DFT results

| formula | system | functional | remark | solute binding energy at the most stable site relative to a substitutional site in bulk WSi2, negative if bound [eV] |
|---|---|---|---|---|
| W-site Cu at the symmetric tilt grain boundary with (112) boundary plane and [1-10] tilt axis in C11b WSi2 | area per solute atom of 0.82 nm² | DFT (r2SCAN) | not checked against measurements | -0.52 |